Simulation summary

amorphous In-Ga-Zn-O (In:Ga:Zn = 1:2:1), O atom (bonded to 1 In, 1 Ga and 1 Zn; 3.16 Å from the defect) at interstitial H (charge -1; as a hydroxyl; nearest metals Ga at 2.5 Å, Ga at 2.6 Å, Zn at 2.6 Å, In at 2.8 Å and Ga at 2.8 Å) by DFT (r2SCAN) (remark: such values missed their lab check; a learned potential made the glass; it may ionize in a larger cell; metals trap two of the electrons, and in HSE06 such forms are almost never as stable as charge +1; the sign means little, as η is near 1) → ¹⁷O quadrupolar coupling constant C_Q 4.19 MHz, electric field gradient asymmetry parameter 0.98
amorphous SiO2 with 4.1 OH per nm², reaction O-[C4H12NSi]* + Ta(NMe2)5 → O-Ta(NMe2)4* + [C4H12NSi]NMe2 (Ta(NMe2)5 = pentakis(dimethylamido)tantalum) at a full inhibitor layer of bis(dimethylamino)dimethylsilane (bound by SiMe2(NMe2)2 + H* → SiC4H12N* + C2H7N; 2.1 per nm²), 1.45 nm² cell by r2SCAN+rVV10 (remark: not checked against measurements; one patch of a glass that a learned potential made; the slab has a lower form) → ΔE, separated reactants → adsorbed products 1.08 eV, overall reaction energy, separated reactants to separated products 0.22 eV